DFT results

Formula, Space group, Theory, Remark, Alloy formation energy referenced to the Fm-3m phases of palladium and copper [meV atom⁻¹]
B2 PdCu, "Pm-3m, cubic", MEAM (force field), doubtful: the cell and its end members may not have kept one structure, -162.0